Computed values

* RuAl in Pm-3m, step along [010] on the Al-ended (100) surface, unreconstructed, one layer high, from the vicinal (201) surface with terraces 6.0 Å wide, lowest-energy edge termination in PBEsol at midway chemical potentials, whose least coordinated atom is Al with 6 neighbours, with 0.5 more Al atoms per period than the crystal and its terraces would have: LDA on rescaled PBEsol geometries (remark: such dipoles came out smaller than the few measured ones) dipole moment per step-edge period μ_step (positive for a work function decrease) -0.385 D